Calculated properties

Calculations on GeS2 [P42/nmc] with r2SCAN+rVV10 yield a VB1–VB2 splitting of 0.00 eV.

Calculations on Al4CO4 [Cmc21] with r²SCAN yield a VB1–VB2 splitting of 0.00 eV.

With r2SCAN+rVV10, we obtain for tetragonal TlInTe2 [I4/mcm] a VB1–VB2 splitting of 0.52 eV.

Calculations on AsS5F [P1] with r2SCAN+rVV10 yield a VB1–VB2 splitting of 0.52 eV.

Calculations on AgCu3Cl4 (silver copper chloride) [I-42m] with r²SCAN yield a VB1–VB2 splitting of 0.00 eV.

Calculations on Pd(NO3)2·2H2O [P21/c] with r2SCAN+rVV10 yield a VB1–VB2 splitting of 0.00 eV.

With r²SCAN, we obtain for Tl2DyScS4 (thallium dysprosium scandium sulfide) [P2/m] a VB1–VB2 splitting of 0.89 eV.

Calculations on RbBa2Nb3O10 (rubidium barium niobium oxide) [P4/mmm] with r²SCAN yield a VB1–VB2 splitting of 0.00 eV.

With r2SCAN+rVV10, we obtain for Ba2InO3I [P4/nmm] a VB1–VB2 splitting of 0.00 eV.

Calculations on Cs3Tb2YSe6 (cesium terbium yttrium selenide) [C2/m] with r2SCAN+rVV10 yield a VB1–VB2 splitting of 0.00 eV.

Calculations on PrHo3S6 (praseodymium holmium sulfide) [P21/m] with r²SCAN yield a VB1–VB2 splitting of 0.32 eV.

With r²SCAN, we obtain for NaVWO6 [Cm] a VB1–VB2 splitting of 0.06 eV.

With r2SCAN+rVV10, we obtain for CsAgZnCl4 (cesium silver zinc chloride) [P21/m] a VB1–VB2 splitting of 0.05 eV.

Calculations on Ra2LaTaO6 [C2/m] with r²SCAN yield a VB1–VB2 splitting of 0.01 eV.

Calculations on Rb2SnI2Br2 [I4/mmm] with r2SCAN+rVV10 yield a VB1–VB2 splitting of 1.81 eV.

Calculations on C16H15ClN2O [P-1] with r2SCAN+rVV10 yield a VB1–VB2 splitting of 0.26 eV.

Calculations on CsHgTaCl6 [P312] with r2SCAN+rVV10 yield a VB1–VB2 splitting of 1.54 eV.

Calculations on Rb2CuP (rubidium copper phosphide) [Cmcm] with r2SCAN+rVV10 yield a VB1–VB2 splitting of 0.44 eV.

Calculations on NdAlH6 (neodymium aluminum hydride) [R-3m] with r²SCAN yield a VB1–VB2 splitting of 0.07 eV.

With r2SCAN+rVV10, we obtain for RaSr2Bi2 intermetallic [P-3m1] a VB1–VB2 splitting of 0.15 eV.

Calculations on CsLuP2O7 [P21/c] with r²SCAN yield a VB1–VB2 splitting of 0.00 eV.

With r²SCAN, we obtain for InGa3O6 [P-1] a VB1–VB2 splitting of 0.01 eV.

With r²SCAN, we obtain for NaMg2GaS4 (sodium magnesium gallium sulfide) [I-42m] a VB1–VB2 splitting of 0.08 eV.

Calculations on Tl4TmY3S8 (thallium thulium yttrium sulfide) [R-3m] with r2SCAN+rVV10 yield a VB1–VB2 splitting of 0.83 eV.

Calculations on C10H14GeN6O4 [C2/c] with r2SCAN+rVV10 yield a VB1–VB2 splitting of 0.00 eV.

With r²SCAN, we obtain for Li2LaAlH8 [P-1] a VB1–VB2 splitting of 0.43 eV.

Calculations on La2GeAt2 [R-3m] with r2SCAN+rVV10 yield a VB1–VB2 splitting of 0.00 eV.

With r²SCAN, we obtain for RbSO4F [P-1] a VB1–VB2 splitting of 0.01 eV.

With r2SCAN+rVV10, we obtain for NaBeScTe3 (sodium beryllium scandium telluride) [Cmcm] a VB1–VB2 splitting of 0.02 eV.

With r2SCAN+rVV10, we obtain for C6H6KNaO7 [P-1] a VB1–VB2 splitting of 0.02 eV.

With r²SCAN, we obtain for KLiCN2 [P2/c] a VB1–VB2 splitting of 0.09 eV.

With r²SCAN, we obtain for Dion–Jacobson layered perovskite CsLaNb2O7 a VB1–VB2 splitting of 0.00 eV.